First-principles data

CaB2GeO6 (R-3, No. 148), Ga atom occupying a Ge lattice site, 1 in 4 | GGA-PBEsol | total spin magnetic moment of the cell 1 Bohr magnetons | maximum atom-resolved spin moment 0.062 Bohr magnetons
15R-silicon carbide (R3m, No. 160), Zn atom occupying a Si lattice site (site 3 of 5), 1 in 35 | r2SCAN+D4 | total spin magnetic moment of the cell 2 Bohr magnetons | maximum atom-resolved spin moment 0.315 Bohr magnetons
Sn2NaKCl6 (R3, No. 146), neutral vacant Cl site (site 1 of 2), 30-atom cell | LDA | total spin magnetic moment of the cell 1 Bohr magnetons | maximum atom-resolved spin moment 0.811 Bohr magnetons
SnZnS2, In substituting for Zn in a sheet, 1 in 8 | GAM | total spin magnetic moment of the cell 1 Bohr magnetons | maximum atom-resolved spin moment 0.178 Bohr magnetons